At the HSE06 level, PbPt$_{2}$S$_{3}$Se$_{3}$ (Cm) shows a calculated band gap of 0.00 eV.
According to GAM, In$_{2}$BiS (P4/mmm) has a calculated band gap of 0.00 eV.
According to PBEsol, FeSb$_{2}$O$_{6}$ (P$\bar{3}$1c) has a calculated band gap of 0.00 eV.
At the r2SCAN+D3(BJ) level, HRhS$_{2}$ (Pmn2$_{1}$) ((010)-plane biaxial strain: +1.6%) shows a calculated band gap of 0.53 eV.
According to r2SCAN+D3(BJ), tribromofluoromethane (CBr$_{3}$F) (Pnma) (at 6 GPa) has a calculated band gap of 3.52 eV.
At the LDA level, MgAlInHfO$_{6}$ (R3) shows a calculated band gap of 3.63 eV.
At the HSEsol level, arsenopyrite-type iridium pernitride (-2.25% biaxial strain parallel to (100), zero out-of-plane strain) shows a calculated band gap of 1.13 eV.
At the HSE06 level, ordered NaAuSe$_{0.5}$S$_{2.5}$ (C2) shows a calculated band gap of 2.41 eV.
At the HSE06 level, ordered In$_{0.625}$Ga$_{0.375}$As (C2/m) shows a calculated band gap of 0.00 eV.
According to HSE06, Fe4Pt3Pd (C2/m) has a calculated band gap of 0.00 eV.
At the OFR2 level, CoAgCuAl$_{5}$ (P3m1) shows a calculated band gap of 0.00 eV.
According to HSE06, InAlO$_{3}$ (R3c) (constrained to the BiAlO$_{3}$ lattice) has a calculated band gap of 3.53 eV.
At the r2SCAN level, Co4CuAl5 (R-3m) (+3% biaxial strain in the (0001) plane) shows a calculated band gap of 0.00 eV.
At the HSE06 level, CsKTeSe (P3m1) (+2.4% uniaxial strain along [11-20]) shows a calculated band gap of 1.53 eV.
At the HSE06 level, Co$_{2}$Ga$_{3}$ (P$\bar{3}$m1) shows a calculated band gap of 0.00 eV.
At the HSE06+D3 level, CuSnO$_{2}$ (Imma) (remark: not the ground state) shows a calculated band gap of 1.48 eV.
At the HSE06 level, YScInN$_{3}$ (Imm2) (uniaxial strain ε = +0.75% along [001]) shows a calculated band gap of 2.25 eV.
At the M06-2X level, ZrTi$_{2}$Pt$_{2}$NiGe$_{3}$ (P1) (P1 chemical order, 56% hetero-pairs) shows a calculated band gap of 2.94 eV.
At the OFR2 level, NbW$_{2}$Pt$_{2}$Al$_{4}$ (C222) (at 2 GPa) shows a calculated band gap of 0.00 eV.
At the AM05 level, Sr2AuO2I (R-3m) shows a calculated band gap of 2.57 eV.
According to AM05, Ba$_{2}$YAgO$_{4}$ (P4/mmm) has a calculated band gap of 2.08 eV.
According to HSE06, Pd$_{2}$Sn$_{3}$ (P6$_{3}$/mmc) has a calculated band gap of 0.00 eV.
At the r2SCAN-L level, Hf$_{5}$Se$_{4}$ (I4/m) shows a calculated band gap of 0.00 eV.
According to r2SCAN, NaAgTe (Cmme) has a calculated band gap of 2.17 eV.
According to PBEsol, Sb$_{3}$GaPAs$_{3}$ (Cm) (constrained to the In$_{3}$GaPAs$_{3}$ lattice) has a calculated band gap of 0.00 eV.
According to HSE06+D3(BJ), C7H7N5O2S (P-1) (at 1.5 GPa) has a calculated band gap of 4.71 eV.
According to optB88-vdW, ordered PdCoSi$_{0.75}$Ge$_{0.25}$ (I4mm) (constrained to the Pd$_{4}$Pt$_{4}$Si$_{3}$Ge lattice) has a calculated band gap of 0.00 eV.
At the r2SCAN+D3(BJ) level, C$_{20}$H$_{8}$Cl$_{4}$N$_{2}$ (P2$_{1}$/c) (at 3 GPa) shows a calculated band gap of 0.33 eV.
According to HSE06, AgSe (I4/m) (ε = +2.4% along [001], all other strain components zero) has a calculated band gap of 0.00 eV.
According to PBEsol, Sr$_{2}$MgNbO$_{6}$ (C2/m) has a calculated band gap of 0.00 eV.
According to AM05, V4Ru8Ga3Si (Pmmm) has a calculated band gap of 0.00 eV.
According to TPSSh, ZnLiNaSe2 (P3m1) has a calculated band gap of 2.02 eV.